First-principles data

[r2SCAN] Ir/B/Ir sandwich with fcc (111) leads and an B coverage of 12.1 atoms/nm², bottom to top, close-packed rows parallel, leads twinned (remark: an idealized interface): net Bader charge per unit area of the B = 4.8 e/nm²